r2SCAN+rVV10 run on PtLa8P3Te4 in R-3m finished: ΔH_f = -1.8 eV atom⁻¹
r2SCAN run on Sr2SnO9P2 in C2/c finished: elastic modulus c46 = 3.3 GPa